crystal; space group; system; theory; remark; result
gas-phase reaction e + SbH2I → SbHI + H⁺ + 2e; -; -; ωB97M-V//ωB97X-D3(BJ); not checked against measurements; thermodynamic energy threshold E_thr at 0 K 16.10 eV
Ru(0001), with a quarter layer of O in hcp hollows (2×2); -; "surface Ru atom (bonded to 9 Ru, and to O and C of the adsorbate; 1.2 Å below the adsorbate-free surface's top heavy atom) beside intact adsorbed COS, coverage 0.99 per nm²"; RPBE ΔSCF on r2SCAN+rVV10 geometries; "its lab check passed, but had no case like this; partly dissociated, with a bond stretched by over 18%; at best metastable, as a reacted form is lower"; "Ru 3d5/2 binding energy (referenced to the Fermi level, calibrated to one measured line) 279.66 eV; Ru 3d5/2 chemical shift referenced to the substrate's own Ru 3d5/2 line -0.33 eV"
trigonal Pd2Al3; P-3m1; hop of a host Al atom into an adjacent Al vacancy, Al(2d) → equivalent Al(2d), d = 2.86 Å, jump vector (0.33, 0.67, -0.29) in units of a, b, c; RPBE; not checked against measurements; forward hop barrier 0.66 eV
HCHO adsorbed on NiAl(110) exposing both Al and Ni atoms; -; -; optB88-vdW//rev-vdW-DF2; the same calculation in rev-vdW-DF2 missed its lab check; "E_ads (negative if bound) -1.26 eV; formation energy referenced to gas-phase CH4, H2O and H2 1.00 eV"
ferroelectric LiNbO3; -; hydrogen interstitial (H(i)); DD-RSH-CAM; "a lower state may be missing; not checked against measurements"; emission FWHM at room temperature for hole capture in charge state 0 0.76 eV
reaction cyclo[CH(SiI3)CHCHCHCH]* → (Cp)* + SiI3* on Sc/Si-terminated ScSi(010) (axes c < a < b); -; -; RPBE//rev-vdW-DF2; "it probably has a faster way to split; only an estimate, as no saddle converged; a reactant or product has no intact minimum"; transition-state energy relative to the gas-phase reactant -0.21 eV
bare Ir(111); -; "C atom (in C14H17Ru; bonded to 3 C, and to Ir of the surface) of reacted Ru(EtCp)2 (split into C14H17Ru (on Ir) and H (on Ir)), coverage 0.98 per nm²"; PBEsol ΔSCF on r2SCAN+rVV10 geometries; "not checked against measurements; other products may be lower"; core-level C 1s binding-energy shift (relative to C bonded to 3 C and Ru in gaseous Ru(EtCp)2, after adding the adsorbate-free surface's work function) 0.02 eV
corundum (Al2O3); -; fluorine interstitial (F(i)), in the most stable geometry along its diffusion pathway; DD-r2SCAN; "a rival form or path lies close; not checked against measurements"; "lowest principal value of the elastic dipole tensor for q = +1, E_F = E_VBM (positive = expansive) 14.1 eV; median eigenvalue of P_ij for q = +1 and E_F = E_v (positive = lattice expansion) 22.4 eV; elastic dipole tensor, max. principal value (q = +1, E_F at VBM, > 0 for expansion) 24.0 eV"